{"compound": "SrCa3LaYHf8Cu3Te6", "space_group": "I4/mmm", "method": "DFT (r2SCAN)", "formation energy [eV/atom]": -1.00}
{"compound": "AsSeBr", "space_group": "P21/c", "method": "r²SCAN+rVV10", "shear modulus [GPa]": 6, "Young's modulus [GPa]": 15}
{"compound": "Ta3Pd5Te2", "space_group": "Amm2", "method": "DFT (r2SCAN)", "shear modulus [GPa]": 30, "Young's modulus [GPa]": 75}
{"compound": "KNi4Sc16Ge4Te16", "space_group": "P-6m2", "method": "r²SCAN+rVV10", "shear modulus [GPa]": 18, "Young's modulus [GPa]": 46}
{"compound": "ThCu4Ag", "space_group": "F-43m", "method": "DFT (r2SCAN)", "density [g/cm³]": 10.47, "energy above competing phases [meV/atom]": -20, "cohesive energy [eV/atom]": 4.23, "states at Fermi level [per eV per atom]": 0.51}
{"compound": "CuAsTe", "space_group": "P213", "method": "DFT (r2SCAN)", "volume [Å³/atom]": 20.7}
{"compound": "TlHo3(AsO4)4", "space_group": "P-4m2", "method": "r²SCAN+rVV10", "formation energy [eV/atom]": -2.32}
{"compound": "W3CrNi4B4", "space_group": "Pmn21", "method": "DFT (r2SCAN)", "density [g/cm³]": 12.17, "energy above competing phases [meV/atom]": 32, "cohesive energy [eV/atom]": 6.23, "states at Fermi level [per eV per atom]": 0.56}
{"compound": "Ta9S", "space_group": "P4/mmm", "method": "r²SCAN+D4", "net magnetic moment [μB/atom]": 0.00}
{"compound": "LiSb(BO3)2", "space_group": "R-3", "method": "hybrid DFT (HSE06)", "calculated band gap [eV]": 5.87}
{"compound": "CuVO4", "space_group": "C2/c", "method": "r²SCANh", "volume [Å³/atom]": 14.4}
{"compound": "MgScHf2N4", "space_group": "Pmma", "method": "DFT (r2SCAN)", "density [g/cm³]": 8.89, "energy above competing phases [meV/atom]": 2, "cohesive energy [eV/atom]": 6.60, "states at Fermi level [per eV per atom]": 0.14}